Calculated properties

We ran r²SCAN on MgTiWO6 [No. 146] and found that its maximum thickness-extensional electromechanical coupling k_t² is 33.6 %, its maximum longitudinal piezoelectric coefficient d_33 is 61.3 pC/N, its largest e_33 over all crystal orientations is 4.89 C/m2, its largest thin-film transverse piezoelectric coefficient e31,f is 5.40 C/m2, its piezoelectric voltage coefficient g_33 along the direction of its maximum is 102.0 mV m/N and its (e31,f²/ε)_max is 62.7 GPa.
When TiSnF6 [No. 1] is calculated with r²SCAN, the maximum thickness-extensional electromechanical coupling k_t² is 62.9 % and the largest e_33 over all crystal orientations is 1.99 C/m2.
When HBO2 (metaboric acid) [No. 4] is calculated with r²SCAN, the maximum thickness-extensional electromechanical coupling k_t² is 6.9 %, the maximum longitudinal piezoelectric coefficient d_33 is 4.2 pC/N, the largest e_33 over all crystal orientations is 1.07 C/m2, the largest thin-film transverse piezoelectric coefficient e31,f is 0.49 C/m2, the piezoelectric voltage coefficient g_33 along the direction of its maximum is 62.5 mV m/N and the (e31,f²/ε)_max is 4.2 GPa.
When NaFe3(SO4)2(OH)6 [No. 5] is calculated with PBEsol+U, the maximum thickness-extensional electromechanical coupling k_t² is 0.4 %, the maximum longitudinal piezoelectric coefficient d_33 is 2.7 pC/N, the largest e_33 over all crystal orientations is 0.23 C/m2, the largest thin-film transverse piezoelectric coefficient e31,f is 0.25 C/m2, the piezoelectric voltage coefficient g_33 along the direction of its maximum is 25.9 mV m/N and the (e31,f²/ε)_max is 0.5 GPa.
When LiVO3 [P21/c] is calculated with a symmetry test for piezoelectricity, the maximum thickness-extensional electromechanical coupling k_t² is 0.0 %, the maximum longitudinal piezoelectric coefficient d_33 is 0.0 pC/N, the abs(d_33) is 0.0 pC/N, the largest e_33 over all crystal orientations is 0.00 C/m2, the largest thin-film transverse piezoelectric coefficient e31,f is 0.00 C/m2 and the piezoelectric voltage coefficient g_33 along the direction of its maximum is 0.0 mV m/N.
When Rb3KBa4Ti4Nb4O24 [P3m1] is calculated with r²SCAN, the maximum thickness-extensional electromechanical coupling k_t² is 22.0 %, the maximum longitudinal piezoelectric coefficient d_33 is 28.8 pC/N, the largest e_33 over all crystal orientations is 3.77 C/m2, the largest thin-film transverse piezoelectric coefficient e31,f is 2.02 C/m2, the piezoelectric voltage coefficient g_33 along the direction of its maximum is 74.0 mV m/N and the (e31,f²/ε)_max is 10.6 GPa.
When LaBiFe2O6 [No. 146] is calculated with r2SCAN+U, with HSE06's ε∞, the maximum thickness-extensional electromechanical coupling k_t² is 16.1 %, the piezoelectric voltage coefficient g_33 along the direction of its maximum is 44.1 mV m/N, the (e31,f²/ε)_max is 4.9 GPa and the highest piezoelectric coupling k² for thickness-shear vibration is 9.3 %.
We ran r²SCAN on Li2ZrWN4 [Pc] and found that its maximum thickness-extensional electromechanical coupling k_t² is 22.7 %, its maximum longitudinal piezoelectric coefficient d_33 is 26.4 pC/N, its largest e_33 over all crystal orientations is 2.79 C/m2, its largest thin-film transverse piezoelectric coefficient e31,f is 1.54 C/m2, its piezoelectric voltage coefficient g_33 along the direction of its maximum is 108.6 mV m/N and its (e31,f²/ε)_max is 14.3 GPa.
When BaSeO3 (barium selenite) [No. 160] is calculated with r²SCAN, the maximum thickness-extensional electromechanical coupling k_t² is 52.1 %, the maximum longitudinal piezoelectric coefficient d_33 is 111.9 pC/N, the largest e_33 over all crystal orientations is 1.66 C/m2, the largest thin-film transverse piezoelectric coefficient e31,f is 1.40 C/m2, the piezoelectric voltage coefficient g_33 along the direction of its maximum is 490.7 mV m/N and the (e31,f²/ε)_max is 10.6 GPa.
When LiAl2TaN4 [No. 31] is calculated with r²SCAN, the maximum thickness-extensional electromechanical coupling k_t² is 8.8 %, the maximum longitudinal piezoelectric coefficient d_33 is 9.4 pC/N, the largest e_33 over all crystal orientations is 1.37 C/m2, the largest thin-film transverse piezoelectric coefficient e31,f is 0.96 C/m2, the piezoelectric voltage coefficient g_33 along the direction of its maximum is 86.0 mV m/N and the (e31,f²/ε)_max is 8.8 GPa.
When BaMgO2 [P3121] is calculated with r²SCAN, the maximum thickness-extensional electromechanical coupling k_t² is 2.5 %, the maximum longitudinal piezoelectric coefficient d_33 is 7.9 pC/N, the largest e_33 over all crystal orientations is 0.61 C/m2, the largest thin-film transverse piezoelectric coefficient e31,f is 0.95 C/m2, the piezoelectric voltage coefficient g_33 along the direction of its maximum is 69.3 mV m/N and the (e31,f²/ε)_max is 8.5 GPa.
When AlBO3 (aluminium orthoborate) [No. 9] is calculated with r²SCAN, the maximum thickness-extensional electromechanical coupling k_t² is 5.0 %, the maximum longitudinal piezoelectric coefficient d_33 is 7.2 pC/N, the largest e_33 over all crystal orientations is 0.77 C/m2, the largest thin-film transverse piezoelectric coefficient e31,f is 1.21 C/m2, the piezoelectric voltage coefficient g_33 along the direction of its maximum is 113.7 mV m/N and the (e31,f²/ε)_max is 25.0 GPa.
We ran r²SCAN on LiAl3O4(OH)2 [R3m] and found that its maximum thickness-extensional electromechanical coupling k_t² is 24.1 %, its maximum longitudinal piezoelectric coefficient d_33 is 24.9 pC/N, its largest e_33 over all crystal orientations is 8.06 C/m2, its largest thin-film transverse piezoelectric coefficient e31,f is 1.70 C/m2, its piezoelectric voltage coefficient g_33 along the direction of its maximum is 28.9 mV m/N and its (e31,f²/ε)_max is 10.3 GPa.
We ran r²SCAN on ScGaAs2 [No. 26] and found that its maximum thickness-extensional electromechanical coupling k_t² is 17.7 %, its largest e_33 over all crystal orientations is 1.16 C/m2, its largest thin-film transverse piezoelectric coefficient e31,f is 2.09 C/m2, its piezoelectric voltage coefficient g_33 along the direction of its maximum is 458.7 mV m/N, its (e31,f²/ε)_max is 22.4 GPa and its highest piezoelectric coupling k² for thickness-shear vibration is 46.3 %.
When LiCl (lithium chloride) [No. 186] is calculated with r²SCAN, the maximum thickness-extensional electromechanical coupling k_t² is 8.2 %, the maximum longitudinal piezoelectric coefficient d_33 is 18.3 pC/N, the largest e_33 over all crystal orientations is 0.38 C/m2, the largest thin-film transverse piezoelectric coefficient e31,f is 0.36 C/m2, the piezoelectric voltage coefficient g_33 along the direction of its maximum is 354.9 mV m/N and the (e31,f²/ε)_max is 2.9 GPa.
When LiH [P63/mmc] is calculated with a symmetry test for piezoelectricity, the maximum thickness-extensional electromechanical coupling k_t² is 0.0 %, the maximum longitudinal piezoelectric coefficient d_33 is 0.0 pC/N, the abs(d_33) is 0.0 pC/N, the largest e_33 over all crystal orientations is 0.00 C/m2, the largest thin-film transverse piezoelectric coefficient e31,f is 0.00 C/m2 and the piezoelectric voltage coefficient g_33 along the direction of its maximum is 0.0 mV m/N.
When Na2W2O7 [Cmce] is calculated with a symmetry test for piezoelectricity, the maximum thickness-extensional electromechanical coupling k_t² is 0.0 %, the maximum longitudinal piezoelectric coefficient d_33 is 0.0 pC/N, the abs(d_33) is 0.0 pC/N, the largest e_33 over all crystal orientations is 0.00 C/m2, the largest thin-film transverse piezoelectric coefficient e31,f is 0.00 C/m2 and the piezoelectric voltage coefficient g_33 along the direction of its maximum is 0.0 mV m/N.
When NaIO3 [R3c] is calculated with r²SCAN, the maximum thickness-extensional electromechanical coupling k_t² is 24.3 %, the maximum longitudinal piezoelectric coefficient d_33 is 24.3 pC/N, the largest e_33 over all crystal orientations is 1.02 C/m2, the largest thin-film transverse piezoelectric coefficient e31,f is 0.31 C/m2, the piezoelectric voltage coefficient g_33 along the direction of its maximum is 275.5 mV m/N and the (e31,f²/ε)_max is 1.3 GPa.
We ran r²SCAN on Ca2GaAlO5 [Ima2] and found that its maximum thickness-extensional electromechanical coupling k_t² is 1.6 %, its maximum longitudinal piezoelectric coefficient d_33 is 4.8 pC/N, its largest e_33 over all crystal orientations is 0.76 C/m2, its largest thin-film transverse piezoelectric coefficient e31,f is 0.89 C/m2, its piezoelectric voltage coefficient g_33 along the direction of its maximum is 35.5 mV m/N and its (e31,f²/ε)_max is 6.1 GPa.
We ran r²SCAN on KNa2PO4 [P-421c] and found that its maximum thickness-extensional electromechanical coupling k_t² is 0.2 %, its maximum longitudinal piezoelectric coefficient d_33 is 2.1 pC/N, its largest e_33 over all crystal orientations is 0.09 C/m2, its largest thin-film transverse piezoelectric coefficient e31,f is 0.12 C/m2, its piezoelectric voltage coefficient g_33 along the direction of its maximum is 34.3 mV m/N and its (e31,f²/ε)_max is 0.2 GPa.
We ran r²SCAN on Cs5Ta2Nb3O10F10 [Cm] and found that its maximum thickness-extensional electromechanical coupling k_t² is 31.3 %, its maximum longitudinal piezoelectric coefficient d_33 is 46.7 pC/N, its largest e_33 over all crystal orientations is 4.02 C/m2, its largest thin-film transverse piezoelectric coefficient e31,f is 3.03 C/m2, its piezoelectric voltage coefficient g_33 along the direction of its maximum is 97.0 mV m/N and its (e31,f²/ε)_max is 20.2 GPa.
When wurtzite lithium bromide is calculated with r²SCAN, the maximum thickness-extensional electromechanical coupling k_t² is 5.5 %, the maximum longitudinal piezoelectric coefficient d_33 is 16.3 pC/N, the largest e_33 over all crystal orientations is 0.29 C/m2, the largest thin-film transverse piezoelectric coefficient e31,f is 0.27 C/m2, the piezoelectric voltage coefficient g_33 along the direction of its maximum is 328.1 mV m/N and the (e31,f²/ε)_max is 1.6 GPa.
When Y2Bi2O7 [No. 4] is calculated with r²SCAN, the maximum thickness-extensional electromechanical coupling k_t² is 7.3 %, the maximum longitudinal piezoelectric coefficient d_33 is 11.4 pC/N, the largest e_33 over all crystal orientations is 1.80 C/m2, the largest thin-film transverse piezoelectric coefficient e31,f is 0.80 C/m2, the piezoelectric voltage coefficient g_33 along the direction of its maximum is 48.1 mV m/N and the (e31,f²/ε)_max is 3.3 GPa.
We ran r²SCAN on MgBe3GeN4 [No. 156] and found that its maximum thickness-extensional electromechanical coupling k_t² is 2.0 %, its maximum longitudinal piezoelectric coefficient d_33 is 3.0 pC/N, its largest e_33 over all crystal orientations is 0.92 C/m2, its largest thin-film transverse piezoelectric coefficient e31,f is 0.70 C/m2, its piezoelectric voltage coefficient g_33 along the direction of its maximum is 24.3 mV m/N and its (e31,f²/ε)_max is 5.0 GPa.